First-principles data

TM run on Ta3W2Mo2 (P-1), (010) surface, 11.9 Å film finished: density of states within about 0.2 eV of the Fermi level = 0.810 states/eV per atom
PET-MAD-S 1.6 (machine-learned potential) run on Ga4Pt2Pd2La3 (#71) finished: bulk modulus = 83 GPa
r2SCAN run on TiCo2Al3 (P4/mmm), Ge substituting for Al (8-fold site), 1 in 12 finished: density of states within about 0.4 eV of the Fermi level = 0.568 states/eV per atom
LDA run on SiBiTe3 (#162), atomically thin sheet, 1 layer finished: electron effective mass = 0.12 m_e
HSE06 run on ordered K1.5Na1.5Bi (#156), (11-20) slab, 14.1 Å film finished: surface energy = 0.3 J/m2
r2SCAN+SOC run on AlPt8 (#139), (100) slab, 16.5 Å film (remark: doubtful: it includes the strain energy of another functional's geometry) finished: surface energy = 2.2 J/m2
rev-vdW-DF2 run on VTiHfS4Te2 (#8) finished: density of states within about 0.4 eV of the Fermi level = 0.548 states/eV per atom, spin polarisation near the Fermi level = 34.54 %, largest spin moment on one atom = 1.461 μB, energy of mixing from Hf2VS4Te2 and Ti2VS4Te2 in the C2/m structure = 9.211 meV/atom
HSE06 run on Ca2SrN2 (#164), (11-20) slab, 9.8 Å film finished: electron affinity = 1.8 eV